Simulation summary

Q: What does MACE-MPA-0 (machine-learned potential) give for MoCrBiAgO8 (space group I-4)?
A: The cell volume per atom is 13.7 Å3/atom.

Task: estimate the SevenNet-l3i5+D3(BJ) (machine-learned potential) result for GaAl3In2Y2O12 (space group R3).
Answer: cell volume per atom 11.2 Å3/atom

Task: estimate the DFT (PBE) result for CoFeCr4B4 (space group P4/m).
Answer: cell volume per atom 8.8 Å3/atom

Task: estimate the SevenNet-0 (machine-learned potential) result for ScAlN2 (space group Cm).
Answer: cell volume per atom 10.2 Å3/atom